HSE06 on r²SCAN geometries run on amorphous 10:1:1 indium-gallium-zinc oxide, O atom (bonded to 2 In and 1 Ga; 3.33 Å from the defect) at an O vacancy holding one H (charge -1; as H on metal; the missing O was bonded to 3 In; nearest metals In at 2.1 Å, In at 2.1 Å, In at 3.1 Å, In at 3.6 Å and Ga at 3.7 Å) (remark: such values missed their lab check; a learned potential made the glass; it may ionize in a larger cell; metals trap two of the electrons, and in HSE06 such forms are almost never as stable as charge +1; includes a lasting rearrangement of the glass) finished: C_Q(¹⁷O) = 5.44 MHz
LAK on r²SCAN geometries run on amorphous 1:3:6 indium-gallium-zinc oxide, O atom (bonded to 4 Zn; 3.03 Å from the defect) at an O vacancy holding two H (charge +2; as one H on metal and a hydroxyl; the missing O was bonded to 1 In, 1 Ga and 2 Zn; nearest metals Ga at 1.9 Å, Zn at 2.0 Å, Zn at 2.2 Å, In at 3.1 Å and Ga at 3.5 Å) (remark: such values missed their lab check; a learned potential made the glass) finished: C_Q(¹⁷O) = -0.85 MHz
LAK on r²SCAN geometries run on amorphous 3:1:1 indium-gallium-zinc oxide, O atom (bonded to 4 In; 2.99 Å from the defect) (the lower in coupling of 2 such) at interstitial H (charge -1; as H on metal; nearest metals In at 2.0 Å, In at 2.0 Å, In at 2.8 Å, In at 2.9 Å and In at 3.0 Å) (remark: such values missed their lab check; a learned potential made the glass; usually not the lowest form at this charge; includes a lasting rearrangement of the glass) finished: C_Q(¹⁷O) = 0.92 MHz
LAK on r²SCAN geometries run on amorphous In-Zn oxide (In:Zn = 1:3), O atom (bonded to 1 In and 3 Zn; 3.08 Å from the defect) at an O vacancy holding two H (charge +2; as one H on metal and a hydroxyl; the missing O was bonded to 1 In and 3 Zn; nearest metals Zn at 1.9 Å, Zn at 1.9 Å, In at 2.4 Å, Zn at 2.5 Å and Zn at 3.0 Å) (remark: such values missed their lab check; a learned potential made the glass) finished: C_Q(¹⁷O) = 1.19 MHz